According to r²SCAN+rVV10 with HSE06 band edges, MoS2 (0001) [P63/mmc] grown on MoO3 (100) [Pnma] has a valence offset (film less substrate) of 2.83 eV and a conduction offset (film less substrate) of 1.07 eV. At the r²SCAN+rVV10 with HSE06 band edges level, Cu (100) [Fm-3m] deposited on Lu2Ti2O7 (100) [Fd-3m] (remark: this method failed a lab check: a barrier's change between two metals on one substrate) shows an electron barrier of 1.34 eV and a hole barrier of 2.93 eV. According to r²SCAN+rVV10, P63/mmc La(0001) on Fm-3m CoSi2(111), fit 2 has a work of separation of 3.74 J/m², a shortest distance across of 2.94 Å and a contact potential of -1.87 eV. At the r²SCAN+rVV10 with HSE06 band edges level, GaF3 (10-14) [R-3c] grown on HfO2 (110) [Pca21], fit 3 shows a valence offset (film less substrate) of -2.54 eV and a conduction offset (film less substrate) of -0.820 eV. According to r²SCAN+rVV10, Cmcm NbB(001) on P63/mmc Al5C3N(0001) (remark: this method failed a lab check: work of separation) has a work of separation of 2.03 J/m². At the DFT (r2SCAN) level, Ti2NbB4 (Imm2) shows an energy of formation of -1.0 eV per atom. According to r²SCAN+rVV10, Fm-3m Al(110) on Fm-3m Mg2Ge(111) has a shortest distance across of 2.71 Å and an interface dipole of 1.22 eV. According to r²SCAN with hybrid band edges, amorphous Hf0.6Ti0.4O2 on 4H-SiC (remark: a learned potential made the glass) has a hole barrier of 1.97 eV. According to r²SCAN+rVV10, monolayer MoS2 contacted by Ca2N has a unrelaxed work of separation of 1.50 J/m², a spacing of 2.56 Å, a work function of the contact of 3.58 eV and a change of vacuum level on adding the sheet of 1.04 eV. According to r²SCAN+rVV10, BaO2 (001) [I4/mmm] with a Cu2SnTe3 (101) [Imm2] overlayer has a shortest distance across of 1.92 Å and an interface dipole of 0.612 eV. At the r²SCAN+rVV10 level, V2O5 (001) [P21/m] with a Cr (111) [Im-3m] overlayer shows a shortest distance across of 1.88 Å and an interface dipole of -3.50 eV. According to r²SCAN+rVV10 with HSE06 band edges, a bilayer with GaS on top of MoTe2 has an electron barrier from the lower sheet into the upper of 0.180 eV. At the r²SCAN+rVV10 level, the Pt (001)–KTaO3 (110) (cubic perovskite structure) interface shows a spacing of 1.89 Å. According to r²SCAN with HSE06 band edges, a Lu/GaSb (100) Schottky contact (remark: this method failed a lab check: a barrier's change between two contacts on one III–V crystal; this method failed a lab check: a barrier's change between two nitrides or other such compounds on Si or Ge) has an electron barrier of 0.00105 eV and a hole barrier of 0.536 eV. At the r²SCAN+rVV10 level, Ga2AsP (112) [P-4m2] [zincblende (110)] with a MnSb (10-10) [P63/mmc] overlayer (remark: this method failed a lab check: work of separation) shows a work of separation of 1.16 J/m². According to DFT (r2SCAN), trigonal TbAl2Ge2 (P-3m1) (remark: 4f moments left out) has a net moment of 0.0 μB per atom. At the r²SCAN+rVV10 with HSE06 band edges level, P6/mmm NbAu2(10-10) on R3m Ga3PO7(11-20) (remark: this method failed a lab check: a barrier's change between two metals on one substrate) shows an electron barrier of 1.36 eV and a hole barrier of 4.10 eV. According to r²SCAN+rVV10, SrAl4O7 (001) [C2/c] with a FePt (100) [P4/mmm] overlayer, fit 3 has a shortest distance across of 1.94 Å and an interface dipole of -0.897 eV. According to DFT (r2SCAN), triclinic Cu27Ag13 (012) (P1) has a surface energy of 1.3 J/m². At the r²SCAN+rVV10 level, the Cu3Au (111)–HfSiO4 (100) (zircon structure) interface (remark: this method failed a lab check: a work of adhesion's change between two substrates) shows a work of separation of 0.770 J/m², a work of adhesion (at most twice the metal's surface energy) of 0.771 J/m² and a contact angle of 122 degrees. At the r²SCAN+rVV10 level, P4/mmm MnGa(101) on Im-3m W(110), fit 2 shows a work of separation of 4.04 J/m², a shortest distance across of 2.59 Å and a contact potential of -0.383 eV. At the r²SCAN+rVV10 level, RuS2 (100) [Pa-3] with an YPt2 (100) [Fd-3m] overlayer shows a shortest distance across of 2.33 Å and an interface dipole of -1.55 eV. At the r²SCAN+rVV10 with HSE06 band edges level, R-3m Ba3V2O8(01-15) on F-43m CuI(110) shows a valence offset (film less substrate) of -2.80 eV and a conduction offset (film less substrate) of -0.0182 eV. At the r²SCAN+rVV10 level, AgCuS (001) [Cmcm] with an AuSn (0001) [P63/mmc] overlayer (remark: this method failed a lab check: work of separation) shows a work of separation of 1.22 J/m².